[DFT-r2SCAN] GeLa2NNi (P2_1/m, monoclinic): free-carrier plasma frequency = 2.24 eV, root mean square (RMS) electron velocity on the Fermi surface = 3.01 ×10⁵ m/s, figure of merit ρ0λ = 32.0 ×10⁻¹⁶ Ω m², smallest principal plasma frequency = 1.11 eV, highest plasma frequency ωp in any direction = 3.46 eV, ρλ along the most favorable axis = 14.2 ×10⁻¹⁶ Ω m²
[DFT-r2SCAN] AuSc2Se (R-3m, rhombohedral): free-carrier plasma frequency = 3.77 eV, root mean square (RMS) electron velocity on the Fermi surface = 4.82 ×10⁵ m/s, figure of merit ρ0λ = 18.8 ×10⁻¹⁶ Ω m², smallest principal plasma frequency = 3.57 eV, highest plasma frequency ωp in any direction = 4.14 eV, ρλ along the most favorable axis = 16.7 ×10⁻¹⁶ Ω m²
[DFT-r2SCAN] CoGa2Ir2NiTi2 (P-4m2, tetragonal): free-carrier plasma frequency = 3.45 eV, root mean square (RMS) electron velocity on the Fermi surface = 3.65 ×10⁵ m/s, figure of merit ρ0λ = 15.4 ×10⁻¹⁶ Ω m², smallest principal plasma frequency = 3.44 eV, highest plasma frequency ωp in any direction = 3.47 eV, ρλ along the most favorable axis = 15.3 ×10⁻¹⁶ Ω m²
[DFT-r2SCAN] Au3La4Sn (Pmm2, orthorhombic): free-carrier plasma frequency = 2.85 eV, root mean square (RMS) electron velocity on the Fermi surface = 3.23 ×10⁵ m/s, figure of merit ρ0λ = 21.4 ×10⁻¹⁶ Ω m², smallest principal plasma frequency = 1.77 eV, highest plasma frequency ωp in any direction = 3.38 eV, ρλ along the most favorable axis = 16.6 ×10⁻¹⁶ Ω m²
[DFT-r2SCAN] SrGa2Al2 (I4/mmm): free-carrier plasma frequency = 4.39 eV, root mean square (RMS) electron velocity on the Fermi surface = 7.65 ×10⁵ m/s, figure of merit ρ0λ = 20.9 ×10⁻¹⁶ Ω m², smallest principal plasma frequency = 2.81 eV, highest plasma frequency ωp in any direction = 5.00 eV, ρλ along the most favorable axis = 16.7 ×10⁻¹⁶ Ω m²
[DFT-r2SCAN] BRh3Sn (I4/mcm, tetragonal): free-carrier plasma frequency = 2.18 eV, root mean square (RMS) electron velocity on the Fermi surface = 3.21 ×10⁵ m/s, figure of merit ρ0λ = 35.5 ×10⁻¹⁶ Ω m², smallest principal plasma frequency = 1.68 eV, highest plasma frequency ωp in any direction = 2.39 eV, ρλ along the most favorable axis = 30.6 ×10⁻¹⁶ Ω m²
[DFT-r2SCAN] Ag3Sn4Sr2Zn (P-4m2, tetragonal): free-carrier plasma frequency = 4.70 eV, root mean square (RMS) electron velocity on the Fermi surface = 8.07 ×10⁵ m/s, figure of merit ρ0λ = 18.6 ×10⁻¹⁶ Ω m², smallest principal plasma frequency = 3.41 eV, highest plasma frequency ωp in any direction = 5.23 eV, ρλ along the most favorable axis = 15.1 ×10⁻¹⁶ Ω m²
[DFT-r2SCAN] PrNi9Si2 (I41/amd): free-carrier plasma frequency = 2.75 eV, root mean square (RMS) electron velocity on the Fermi surface = 2.50 ×10⁵ m/s, figure of merit ρ0λ = 18.3 ×10⁻¹⁶ Ω m², smallest principal plasma frequency = 2.21 eV, highest plasma frequency ωp in any direction = 3.59 eV, ρλ along the most favorable axis = 11.8 ×10⁻¹⁶ Ω m²
[DFT-r2SCAN] Ag3La3Zn8 (Immm, orthorhombic): free-carrier plasma frequency = 3.40 eV, root mean square (RMS) electron velocity on the Fermi surface = 4.01 ×10⁵ m/s, figure of merit ρ0λ = 18.7 ×10⁻¹⁶ Ω m², smallest principal plasma frequency = 2.45 eV, highest plasma frequency ωp in any direction = 4.27 eV, ρλ along the most favorable axis = 12.5 ×10⁻¹⁶ Ω m²
[DFT-r2SCAN] La2Pd3Ag (Pnma): free-carrier plasma frequency = 2.36 eV, root mean square (RMS) electron velocity on the Fermi surface = 2.92 ×10⁵ m/s, figure of merit ρ0λ = 28.4 ×10⁻¹⁶ Ω m², smallest principal plasma frequency = 1.85 eV, highest plasma frequency ωp in any direction = 2.73 eV, ρλ along the most favorable axis = 24.3 ×10⁻¹⁶ Ω m²
[r2SCAN+U] Yb2V2O7 (Fd-3m): free-carrier plasma frequency = 0.36 eV, root mean square (RMS) electron velocity on the Fermi surface = 0.38 ×10⁵ m/s, figure of merit ρ0λ = 170 ×10⁻¹⁶ Ω m², current spin polarization = 100 %
[r2SCAN+rVV10] CrPd2Se6 (C2/m, monoclinic): free-carrier plasma frequency = 2.45 eV, root mean square (RMS) electron velocity on the Fermi surface = 4.32 ×10⁵ m/s, figure of merit ρ0λ = 38.7 ×10⁻¹⁶ Ω m², smallest principal plasma frequency = 1.43 eV, highest plasma frequency ωp in any direction = 2.92 eV, ρλ along the most favorable axis = 29.0 ×10⁻¹⁶ Ω m²